First-principles data

[HSE06] YScIr [P-62m]: calculated band gap = 0.00 eV
[HSE06] Pb₃S₂Se [P2₁/m]: calculated band gap = 0.87 eV
[HSE06] (110) post-perovskite SnCaO₃ surface, 9.0 Å slab: calculated band gap = 3.22 eV [experiment: bulk SnCaO3 (orthorhombic perovskite): band gap = 4.4 eV]
[HSE06] KAsF₆ [C2/m]: calculated band gap = 8.30 eV
[HSEsol] NbZrTe₄ [C2/m], two-dimensional crystal, 2L: calculated band gap = 0.00 eV
[optB88-vdW] FeIr3Ga2 [P4/mmm], (101) surface, 11.4 Å film: calculated band gap = 0.00 eV
[OFR2] MnTiSb [P4/nmm]: calculated band gap = 0.00 eV
[HSE06] (100) InScYN₃ surface [P4/nmm], 9.9 Å slab: calculated band gap = 1.34 eV
[HSEsol] (110) Nb₄TaCN₄ surface [I4mm], 6.6 Å slab: calculated band gap = 0.00 eV
[HSE06] AlCrF₆ [R3̄]: calculated band gap = 5.51 eV
[HSE06] (110) CdGeN₂ surface [I4̄2d], 8.6 Å slab: calculated band gap = 1.95 eV
[r2SCAN] (100) InSr₂As₂ surface [Cmc2₁], 6.5 Å slab: calculated band gap = 0.00 eV